Simulation summary

Task: estimate the PBEsol ΔSCF on r2SCAN+rVV10 geometries result for a surface Pt atom (bonded to 9 Pt, and to N of the adsorbate; 0.2 Å above the adsorbate-free surface's top heavy atom) beside reacted NF3 (split into FN (on Pt) and 2 × F (on Pt)) on bare Pt(111) slab (coverage 0.94 per nm²) (remark: its lab check passed, but had no case like this; other products may be lower).
Answer: BE(Pt 4f7/2) relative to the Fermi edge with single-line experimental calibration 72.40 eV and XPS chemical shift of Pt 4f7/2 from the substrate component 1.33 eV